First-principles data

## amorphous InGaZnO4, In atom (bonded to 5 O and 1 H; to 6 O without the defect; 2.32 Å from the defect) at an O vacancy holding two H (charge +2; as one H on metal and a hydroxyl; the missing O was bonded to 3 In and 1 Zn; nearest metals In at 1.8 Å, Zn at 2.0 Å, In at 2.4 Å, In at 2.6 Å and Ga at 3.5 Å)
r2SCAN results
remark: such values missed their lab check, which had only other elements; a learned potential made the glass; includes a lasting rearrangement of the glass
indium-115 quadrupolar coupling C_Q: -195 MHz
electric field gradient asymmetry parameter: 0.44

## tetragonal P42/nmc HfO2 with Si substituting 6.25% of the cations, film constrained in plane to the (001) net of the polar phase, biaxially strained by +2%, own lowest-energy orientation, alloy modeled by one Hf30Si2O64 SQS
r2SCAN+rVV10 results
remark: the tetragonal cell is distorted, and is tetragonal only on average
average Bader charge of Si: 3.31 e
average Bader charge of Hf: 2.73 e
average Bader charge of O: -1.38 e

## an O vacancy with added F near the interface of amorphous Al2O3 on amorphous InGaZnO4, 2.0 Å into the amorphous Al2O3 from interface 2
r2SCAN results
remark: one site in one model; a lower structure may be missing; not checked against measurements
reaction energy for defect passivation using F2 molecules as source or sink of atoms, Fermi level at the middle of the amorphous InGaZnO4 band gap (exothermic negative): -3.71 eV
E_reaction (passivation by HF, −1/2 H2) at EF = E_midgap of a-InGaZnO4, negative for exothermic: -0.90 eV

## wurtzite Al0.75Sc0.25N with Si on 6.25% of the cation sites and compensating vacancies on 2.08% of the cation sites, (0001) film at -2% biaxial strain, one quasi-random Al32Sc12Si3N48 cell
r2SCAN+rVV10 results
mean in-plane Born effective charge of N (plane normal to c): -2.70 e
mean Z*33 of N (3 ∥ c): -2.83 e

## hcp Hf (P63/mmc), r2SCAN structure
HSE06 + Boltzmann transport with a constant mean free path results
remark: not checked against measurements
relative resistivity change in a transverse magnetic field (orbital effect, averaged over three axes, B times mean free path of 100 T nm): 0.28 %
relative resistivity change in a transverse magnetic field (orbital effect, averaged over three axes, B times mean free path of 1000 T nm): 18 %
relative resistivity change from orbital motion in a longitudinal magnetic field, averaged over three axes at Bℓ = 100 T nm: 0.047 %
relative resistivity change from orbital motion in a longitudinal magnetic field, averaged over three axes at Bℓ = 1000 T nm: 1.1 %

## orthorhombic osmium diboride, r²SCAN geometry, a < c < b setting
r2SCAN results
areal ballistic conductance for transport normal to the (111) plane: 0.470 ×10¹⁵ S/m²

## gas-phase dissociative ionization e⁻ + GeH2Me → GeH2⁺ (as loosely held pieces) + CH3 + 2 e⁻
B2GP-PLYP-D3(BJ)//ωB97X-D3(BJ) results
remark: not checked against measurements
0 K thermochemical limit for the reaction: 10.90 eV

## pristine W(110), reaction ZrCp(NMe2)3 → C11H22N3Zr* + H* (by C-H scission; ZrCp(NMe2)3 = (cyclopentadienyl)tris(dimethylamido)zirconium) at a full inhibitor layer of aniline (bound by aniline → C6H6N* + ½ H2; 2.0 per nm²), less one molecule per cell,, at a gas pressure of 10 Pa, in a 1.48 nm² simulation cell
transition-state theory on r2SCAN+rVV10 results
remark: not checked against measurements; assumes that the H is carried off; with estimated vibrations
log10(net TOF / s⁻¹) at 150 °C, without competing reactions: 4.2
log10(net TOF / s⁻¹) at 250 °C, without competing reactions: 4.1
log10(net TOF / s⁻¹) at 350 °C, without competing reactions: 4.1